Computed values

| Crystal | Space group | Case | Theory | Remark | Result |
|---|---|---|---|---|---|
| Ag4Sb3AsSe4 | Pm | - | LDA | doubtful: it includes the strain energy of another functional's geometry | excess enthalpy over a mechanical mixture of Pnma AgSbSe and Pnma AgAsSe -0.590 meV per atom |
| orthorhombic LaMgSn | Fmmm, no. 69 | - | PBEsol | doubtful: it relaxed to a cell whose proportions differ from the given one's by over 8% | C33 112.0 GPa; C44 25.40 GPa; ν_VRH 0.240; polycrystalline P-wave velocity 4.234 km s⁻¹; transverse elastic wave velocity in the polycrystal 2.476 km s⁻¹; θD^el 269.4 K |
| Heusler GaRu₂V | - | (110) face, 6.3 Å film | PBEsol | - | work function Φ 4.71 eV |
| tetragonal MgSbZr | P4/nmm, no. 129 | - | SevenNet-0 (machine-learned potential) | - | formation energy -0.38 eV atom⁻¹ |